Task: estimate the DFT (PBEsol) result for InSc3B4 (Pmmm).
Answer: density of states within about 0.2 eV of the Fermi level 0.381 states/eV per atom, shear modulus (Hill average) 114.3 GPa, Young's modulus (Hill average) 267.7 GPa, Poisson's ratio (Hill average) 0.171, longitudinal speed of sound in a polycrystal 7.708 km/s and transverse speed of sound in a polycrystal 4.856 km/s

Task: estimate the rSCAN result for CuNiRhZr (Pmmm) (under uniaxial strain of +1.5% in the [001] direction).
Answer: density of states within about 0.2 eV of the Fermi level 0.257 states/eV per atom and mean Fermi velocity 3.335 10⁵ m/s

Q: What does rVV10 give for PtZrVS6 (P3m1) (in the unit cell of HfZrPtS6)?
A: The density of states within about 0.2 eV of the Fermi level is 0.408 states/eV per atom, the spin polarisation near the Fermi level is 79.87 % and the largest spin moment on one atom is 1.273 μB.

Task: estimate the DFT (r2SCAN) result for La2Ag2SiZn (P3m1).
Answer: density of states within about 0.2 eV of the Fermi level 0.825 states/eV per atom, Drude plasma energy (mean over directions) 3.146 eV, Drude plasma energy (in the basal plane) 3.197 eV, Drude plasma energy (along c) 3.042 eV, resistivity times mean free path, ρλ (mean over directions) 16.82 10⁻¹⁶ Ω m² and resistivity times mean free path, ρλ (in the basal plane) 18.35 10⁻¹⁶ Ω m²